Calculated properties

Co₄PdNi₃ in C2/m, (010)-oriented surface, 5.0 Å thick film by GGA-PBEsol -> total magnetic moment per atom 1.20 Bohr magnetons per atom
IrCo₂ in P6̄m2, (112̄0)-oriented surface, 5.2 Å thick film by r²SCAN (remark: not the ground state) -> total magnetic moment per atom 1.55 Bohr magnetons per atom
TmTl, (110)-oriented slab, roughly 11 Å in thickness, outermost Tl sites occupied by Zn by GGA-PBEsol -> total magnetic moment per atom 0.60 Bohr magnetons per atom
AgMnSe₂ in P3̄m1, (101̄0)-oriented surface, 9.8 Å thick film by r²SCAN -> total magnetic moment per atom 1.00 Bohr magnetons per atom
MoMnAs, (110)-oriented slab, ca. 8 Å thick, in the ordered crystal's own setting by GGA-PBEsol -> total magnetic moment per atom 0.17 Bohr magnetons per atom
K₂RuCl₄Br₂ in I4/mmm, (101)-oriented surface, 11.4 Å thick film by r2SCAN+D3(BJ)-ATM -> total magnetic moment per atom 0.22 Bohr magnetons per atom
MnPt3O8 in R-3m, sheet, 1 layer by DFT-LDA (remark: not the ground state) -> total magnetic moment per atom 0.25 Bohr magnetons per atom
V₃C in Pmmn, (100)-oriented surface, 8.3 Å thick film by GGA-PBEsol -> total magnetic moment per atom 0.21 Bohr magnetons per atom
perovskite InCrO₃, (100)-oriented surface, 5.4 Å thick film by r2SCAN+rVV10 (remark: not the ground state) -> total magnetic moment per atom 0.60 Bohr magnetons per atom
FeCu₂Al₄ in R3̄m, (0001)-oriented surface, 19.7 Å thick film by MS-B86bl -> total magnetic moment per atom 0.14 Bohr magnetons per atom
Zr₅RuFe₄ in P4/mmm, (110)-oriented surface, 6.7 Å thick film by r²SCAN -> total magnetic moment per atom 0.53 Bohr magnetons per atom
SrCoNi₂ in R3̄m, (112̄0)-oriented surface, 4.0 Å thick film by GGA-PBEsol -> total magnetic moment per atom 0.69 Bohr magnetons per atom
CrZrTaC₃ in Imm2, (010)-oriented surface, 8.9 Å thick film by GGA-PBEsol -> total magnetic moment per atom 0.23 Bohr magnetons per atom
Pd₄Ni, (001)-oriented slab, slab thickness ca. 9 Å, Miller indices {100} in the underlying cubic lattice, Pt substitution at the outermost Pd positions by DFT-LDA -> total magnetic moment per atom 0.30 Bohr magnetons per atom
Ti₂VSe₆ in C2/m, 2D slab, layer count 2 by optB88-vdW -> total magnetic moment per atom 0.14 Bohr magnetons per atom
Nb₄CrN₅ in I4/m, (001)-oriented surface, 6.5 Å thick film by HSE -> total magnetic moment per atom 0.33 Bohr magnetons per atom
FeMn₂CoNi₈ in P3̄1m by GGA-PBEsol -> total magnetic moment per atom 1.12 Bohr magnetons per atom
MnIr2Al3 in P4/mmm by r2SCAN+rVV10 -> total magnetic moment per atom 0.45 Bohr magnetons per atom
corundum-type vanadium trioxide in R3̄c by vdW-DF-cx -> total magnetic moment per atom 0.48 Bohr magnetons per atom
AgNiO2, (001) film, about 7 Å thick (on the ordered crystal's own axes), with Cu for the outermost Ag by HSEsol -> total magnetic moment per atom 0.25 Bohr magnetons per atom
Ir₄Co, (0001)-oriented slab, slab thickness ca. 11 Å, Miller indices {111} in the underlying cubic lattice, Pt substitution at the outermost Ir positions by HSE -> total magnetic moment per atom 0.07 Bohr magnetons per atom
Zr₂PdNi₂, (100)-oriented slab, ~10 Å thick, indexed on the ordered crystal's axes, outermost Ni replaced by Fe by HSE -> total magnetic moment per atom 0.33 Bohr magnetons per atom
Eu₂Co₃RuSi₄ in C222 by r²SCAN -> total magnetic moment per atom 1.37 Bohr magnetons per atom
RuInI₆ in C2 by HSE06+D3(BJ) -> total magnetic moment per atom 0.12 Bohr magnetons per atom
IrCo₂Ni in P6̄m2, (112̄0)-oriented surface, 5.2 Å thick film by GGA-PBEsol -> total magnetic moment per atom 1.25 Bohr magnetons per atom
Ba₆Os₂N₆O in R3̄ by DFT-LDA -> total magnetic moment per atom 0.00 Bohr magnetons per atom
Ti₂PdCu₂Zn₂ in R3̄m, (101̄1)-oriented surface, 3.6 Å thick film by r²SCAN -> total magnetic moment per atom 0.37 Bohr magnetons per atom
CrGe₂ in Pnma, (001)-oriented surface, 8.2 Å thick film by HSE12 -> total magnetic moment per atom 0.98 Bohr magnetons per atom
molybdenum(IV) oxide (MoO₂), (111)-oriented slab, roughly 8 Å in thickness, outermost O sites occupied by Se by HSE (remark: doubtful: the run may have ended in a false, metastable or unconverged electronic or spin state) -> total magnetic moment per atom 0.22 Bohr magnetons per atom
ThCr2Si2-type NdCo₂P₂ by GGA-PBEsol -> total magnetic moment per atom 0.90 Bohr magnetons per atom
RhNiCu₄ in P4/mmm, (110)-oriented surface, 3.6 Å thick film by DFT-LDA -> total magnetic moment per atom 0.12 Bohr magnetons per atom
SmScO3 in Pnma by HSE -> total magnetic moment per atom 1.00 Bohr magnetons per atom